formula & space group & system & functional & remark & result \\
\hline
wurtzite aluminium nitride & P6$_{3}$mc, #186 & Co incorporated on the Al sublattice (Co$_\text{Al}$), charge +1, spin 5/2, about C3v symmetry, nucleus: Co with 4 N at 1.90 Å, part of the defect and with the most spin & PBEsol on HSE06 geometries & not checked against measurements & e²Qq/h (⁵⁹Co) 10.2 MHz \\
sinoite (disilicon dinitride oxide) & - & Co incorporated on the Si sublattice (Co$_\text{Si}$), charge -2, spin 3/2, about C1 symmetry, nucleus: Co with 1 O at 1.87 Å and 3 N at 1.95 to 1.96 Å, part of the defect and with the most spin & HSE06 & not checked against measurements & e²Qq/h (⁵⁹Co) 49.0 MHz; quadrupole asymmetry parameter 0.13 \\